Relaxed structures from a DFT study of NH2NH adsorbed on Ir(111) precovered with 3.1 acac per nm²

They can include metastable forms and reference structures, such as a clean host or a free molecule. Learned potentials proposed many of the starting structures, and made any amorphous part.

A slab (C25H35Ir150O10), relaxed in rev-vdW-DF2 with the first 100 atoms held:
220
Lattice="13.643 0 0 -6.8215 11.8152 0 0 0 30" pbc="T T F"
Ir 1.364 0.788 6
Ir 4.093 0.788 6
Ir 6.821 0.788 6
Ir 9.55 0.788 6
Ir 12.279 0.788 6
Ir 0 3.151 6
Ir 2.729 3.151 6
Ir 5.457 3.151 6
Ir 8.186 3.151 6
Ir 10.914 3.151 6
Ir -1.364 5.514 6
Ir 1.364 5.514 6
Ir 4.093 5.514 6
Ir 6.822 5.514 6
Ir 9.55 5.514 6
Ir -2.729 7.877 6
Ir 0 7.877 6
Ir 2.729 7.877 6
Ir 5.457 7.877 6
Ir 8.186 7.877 6
Ir -4.093 10.24 6
Ir -1.364 10.24 6
Ir 1.364 10.24 6
Ir 4.093 10.24 6
Ir 6.822 10.24 6
Ir 0 0 8.228
Ir 2.729 0 8.228
Ir 5.457 0 8.228
Ir 8.186 0 8.228
Ir 10.914 0 8.228
Ir -1.364 2.363 8.228
Ir 1.364 2.363 8.228
Ir 4.093 2.363 8.228
Ir 6.822 2.363 8.228
Ir 9.55 2.363 8.228
Ir -2.729 4.726 8.228
Ir 0 4.726 8.228
Ir 2.729 4.726 8.228
Ir 5.457 4.726 8.228
Ir 8.186 4.726 8.228
Ir -4.093 7.089 8.228
Ir -1.364 7.089 8.228
Ir 1.364 7.089 8.228
Ir 4.093 7.089 8.228
Ir 6.821 7.089 8.228
Ir -5.457 9.452 8.228
Ir -2.729 9.452 8.228
Ir 0 9.452 8.228
Ir 2.729 9.452 8.228
Ir 5.457 9.452 8.228
Ir 0 1.575 10.456
Ir 2.729 1.575 10.456
Ir 5.457 1.575 10.456
Ir 8.186 1.575 10.456
Ir 10.914 1.575 10.456
Ir -1.364 3.938 10.456
Ir 1.364 3.938 10.456
Ir 4.093 3.938 10.456
Ir 6.822 3.938 10.456
Ir 9.55 3.938 10.456
Ir -2.729 6.301 10.456
Ir 0 6.301 10.456
Ir 2.729 6.301 10.456
Ir 5.457 6.301 10.456
Ir 8.186 6.301 10.456
Ir -4.093 8.665 10.456
Ir -1.364 8.665 10.456
Ir 1.364 8.665 10.456
Ir 4.093 8.665 10.456
Ir 6.821 8.665 10.456
Ir -5.457 11.027 10.456
Ir -2.729 11.027 10.456
Ir 0 11.027 10.456
Ir 2.729 11.027 10.456
Ir 5.457 11.027 10.456
Ir 1.364 0.788 12.684
Ir 4.093 0.788 12.684
Ir 6.821 0.788 12.684
Ir 9.55 0.788 12.684
Ir 12.279 0.788 12.684
Ir 0 3.151 12.684
Ir 2.729 3.151 12.684
Ir 5.457 3.151 12.684
Ir 8.186 3.151 12.684
Ir 10.914 3.151 12.684
Ir -1.364 5.514 12.684
Ir 1.364 5.514 12.684
Ir 4.093 5.514 12.684
Ir 6.822 5.514 12.684
Ir 9.55 5.514 12.684
Ir -2.729 7.877 12.684
Ir 0 7.877 12.684
Ir 2.729 7.877 12.684
Ir 5.457 7.877 12.684
Ir 8.186 7.877 12.684
Ir -4.093 10.24 12.684
Ir -1.364 10.24 12.684
Ir 1.364 10.24 12.684
Ir 4.093 10.24 12.684
Ir 6.822 10.24 12.684
Ir 8.178 0.004 14.893
Ir 10.908 0.004 14.912
Ir 1.357 2.359 14.863
Ir 4.096 2.36 14.877
Ir 6.831 2.379 14.948
Ir 9.552 2.36 14.944
Ir 12.259 2.353 14.893
Ir -0.009 4.745 14.899
Ir 2.727 4.744 14.888
Ir 5.463 4.724 14.898
Ir 10.905 4.729 14.919
Ir -4.09 7.091 14.927
Ir -1.37 7.106 14.903
Ir 1.349 7.102 14.946
Ir 4.075 7.104 14.921
Ir 6.82 7.085 14.909
Ir 2.71 9.447 14.91
Ir 5.453 9.431 14.913
Ir 8.185 9.43 14.922
Ir -2.714 9.453 14.929
Ir -4.081 11.796 14.906
Ir -1.353 11.805 14.92
Ir 6.819 11.801 14.865
Ir 8.196 4.737 14.963
Ir 0.005 9.457 14.958
Ir 0.015 1.562 17.048
Ir 2.68 1.593 17.041
Ir -1.342 3.904 17.046
Ir 1.36 3.897 17.044
Ir 4.047 3.91 17.035
Ir 2.724 11.026 17.043
Ir 5.399 1.601 17.108
Ir 8.182 1.558 17.088
Ir 9.588 3.925 17.13
Ir 6.796 3.965 17.129
Ir -0.003 6.256 17.079
Ir 2.736 6.265 17.105
Ir 5.432 6.282 17.08
Ir 8.252 6.317 17.115
Ir -4.098 8.69 17.097
Ir 4.102 8.688 17.109
Ir -5.499 11.037 17.057
Ir 5.486 11.018 17.059
Ir -2.736 11.054 17.111
Ir 10.953 1.553 17.217
Ir -2.661 6.292 17.189
Ir 6.813 8.617 17.238
Ir -1.371 8.695 17.154
Ir 1.38 8.675 17.211
Ir 0.008 11.078 17.237
O -0.438 6.213 19.044
C 6.877 0.328 19.148
O 7.971 1.181 19.063
C 5.709 6.473 19.137
C -1.762 6.64 19.135
O 8.066 6.702 19.083
C 5.619 1.226 19.18
O 9.465 3.7 19.211
O 6.598 4.212 19.239
O 2.48 6.146 19.207
C 6.914 7.45 19.174
C -1.721 8.203 19.201
O -4.015 8.841 19.164
O 4.002 8.945 19.199
O -2.893 11.351 19.229
C 10.759 1.636 19.349
C 1.648 8.413 19.337
H 10.279 0.678 19.613
H 4.843 6.929 19.633
C 4.401 0.625 19.682
H 5.865 2.16 19.706
H 5.599 11.367 19.734
C 6.011 5.178 19.785
C 1.798 6.995 19.833
H -0.863 8.468 19.835
C -2.941 8.74 19.803
C 9.876 2.729 19.874
H 0.83 8.871 19.901
C 2.927 8.993 19.851
C 12.11 1.706 20.019
H 0.234 0.483 20.211
H -2.214 4.864 20.225
H 7.695 9.168 20.238
C 12.791 0.391 20.345
C -2.44 5.933 20.29
H 10.115 6.095 20.288
H 3.264 2.262 20.404
O -1.04 2.772 20.386
C 6.918 8.405 20.359
H -0.577 10.519 20.447
H 1.187 10.83 20.397
C 0.199 11.292 20.393
H 5.942 8.893 20.455
C 3.639 1.295 20.787
H 2.78 0.687 21.096
H 4.463 4.939 21.213
C 5.567 4.981 21.207
H 1.029 5.562 21.208
H -2.012 6.299 21.245
C 1.359 6.609 21.218
H 3.347 10.597 21.214
H 6.941 0.125 21.289
C 9.523 2.719 21.332
H 7.135 7.833 21.284
C -3.003 9.094 21.262
C 3.057 9.534 21.253
H 12.591 0.175 21.412
H 8.718 3.438 21.529
H -3.881 9.719 21.464
H 4.293 1.512 21.646
H 9.219 1.71 21.642
H 5.969 4.049 21.622
H 0.542 7.249 21.578
H -2.09 9.614 21.584
H 5.863 5.84 21.829
H 3.877 9.003 21.764
H 2.136 9.433 21.837
H 10.419 3.003 21.909
H 2.21 6.704 21.917
H -3.078 8.167 21.854
